Calculated properties

Crystal, System, Method, Remark, Result
amorphous InGaZnO4, "O atom (bonded to 2 Ga and 1 Zn; 2.72 Å from the defect) at an O vacancy holding one H (charge -1; as H on metal; the missing O was bonded to 2 Ga and 1 Zn; nearest metals Ga at 1.9 Å, Zn at 2.5 Å, Ga at 2.9 Å, Ga at 3.1 Å and In at 3.6 Å)", HSE06 on r2SCAN geometries, "such values missed their lab check; a learned potential made the glass; metals trap two of the electrons, and in HSE06 such forms are almost never as stable as charge +1; includes a lasting rearrangement of the glass", C_Q(¹⁷O) 6.23 MHz
amorphous In2O3, "O atom (bonded to 3 In; 2.75 Å from the defect) at an O vacancy holding one H (charge -1; as H on metal; the missing O was bonded to 3 In; nearest metals In at 1.4 Å, In at 1.9 Å, In at 2.3 Å, In at 3.1 Å and In at 3.8 Å)", r2SCAN, "such values missed their lab check; a learned potential made the glass; metals trap two of the electrons, and in HSE06 such forms are almost never as stable as charge +1", C_Q(¹⁷O) 4.27 MHz; electric field gradient asymmetry parameter 0.37